r2SCAN+rVV10 run on freestanding (101)-oriented tetragonal HfO₂ (P42/nmc) thin film with a thickness of 6 cation layers, indexed on a 3.6 × 3.6 × 5.2 Å cell, 1×2 cell, bare, doped with 2 La for Hf and 1 O vacancy per 89 Å² cell, dopants in the middle layers (remark: not checked against measurements; the doped film is only metastable) finished: site-averaged lanthanum effective coordination number = 7.85, mean lanthanum bond length ⟨d⟩ = 2.423 Å, average Bader charge of La = 2.16 e, min. La–La pair distance = 6.13 Å, minimum distance between La and the oxygen vacancy = 4.01 Å, average change in bond vectors far from the dopants = 0.15 Å